Calculated properties

harmonic transition-state theory on r2SCAN+rVV10//rev-vdW-DF2 gives the reaction SiH3N(CH3)2* → N(CH3)2* + SiH3* on Ru/Si-terminated CsCl-type RuSi(110) precovered with 6.2 CO per nm² (0.97 nm² cell) (remark: the same calculation in rev-vdW-DF2 missed its lab check on clean surfaces' barriers; the surface itself rearranges; an adsorbed state may be short-lived; no saddle was found on the path; may be too fast, as any rise to the separated fragments isn't counted) a lg(k_fwd/s⁻¹) at 200 °C of 7.4, a lg(k_fwd/s⁻¹) at 300 °C of 8.6 and a lg(k_fwd/s⁻¹) at 400 °C of 9.4.